tetragonal BaLaNiO4 in P4/mmm was studied in r2SCAN meta-GGA, where its enthalpy of formation equals -2.6 eV per atom.
Within r2SCAN meta-GGA, Gd2AuON in I-4m2 is found to have an enthalpy of formation of -1.9 eV per atom.
Within r2SCAN meta-GGA, hexagonal MgMn6Sn4As2 in P6/mmm is found to have an enthalpy of formation of -0.1 eV per atom.
tetragonal MgCoO2 in I-42d was studied in r2SCAN+U, where its enthalpy of formation equals -2.1 eV per atom.
Within r2SCAN meta-GGA, Co3Se2S in Pmmn (no spin) is found to have an enthalpy of formation of -0.2 eV per atom.
Within r2SCAN meta-GGA, tetragonal K2Cu3FeS4 in P42/nnm is found to have an enthalpy of formation of -0.8 eV per atom.
Within r2SCAN+rVV10, triclinic Cs2Li2Al3Cl13 in P1 is found to have an enthalpy of formation of -2.0 eV per atom.
LaTeBr in Pmmn was studied in r2SCAN+rVV10, where its enthalpy of formation equals -2.0 eV per atom.